DFT results

Formula & Symmetry & Theory & Bulk modulus B0 [GPa] \\
\hline
Zr₃Ir₂RhAl₃ & P-62m & PET-MAD-S 1.6 (machine-learned potential) & 149 \\
V5Pd & P4/mmm & PBEsol & 203 \\
ZrRuFeSn & F-43m & HSEsol & 213 \\
silver zinc phosphate (AgZnPO₄) & I-4 & PBEsol & 81 \\